Computed values

When AlMo₄N₅ in Cm, No. 8 is calculated with r2SCAN meta-GGA, the net magnetization is 0.0 μ_B/atom.